compound  method  remark  result
4H-SiC (000-1) contacted by Sc3In  r2SCAN  -  γ_int 0.41 J/m²
beryllium sulfide (110) [F-43m] covered by tin dioxide (110) [P42/mnm]  r²SCAN+rVV10  -  ideal work of separation 0.65 J/m²; minimum atom–atom distance between film and substrate 1.59 angstrom; interface dipole potential -0.01 eV
yttrium oxyfluoride (0001) [R-3m] covered by lanthanum hexaboride (111) [Pm-3m]  r²SCAN+rVV10  -  minimum atom–atom distance between film and substrate 2.54 angstrom; interface dipole potential 0.75 eV
CuPd (110) deposited on PdCoO2 (01−12)  r²SCAN+rVV10  -  ideal work of separation 2.18 J/m²; work of adhesion (limited to the metal's work of cohesion) 2.18 J/m²; Young contact angle θY 83 °; interface spacing 1.82 angstrom
Ag(111) on Sc2O3(110) (bixbyite structure)  r²SCAN+rVV10 with HSE06 band edges  -  φBn 2.69 eV
amorphous Mg1O0.61N0.26 on monolayer WSe2  dielectric-dependent PBE0  a learned potential made the glass; this method failed its lab check  calculated energy gap of the insulator 3.254 eV
cadmium selenide (0001) contacted by dicobalt silicide  r²SCAN with HSE06 band edges  this method failed a lab check: a barrier's change between two contacts on one III–V crystal; this method failed a lab check: a barrier's change between two nitrides or other such compounds on Si or Ge  φBn -0.56 eV; φBp 1.97 eV
cadmium (0001) deposited on magnesium silicon nitride (100)  r²SCAN+rVV10 with HSE06 band edges  -  φBn 3.40 eV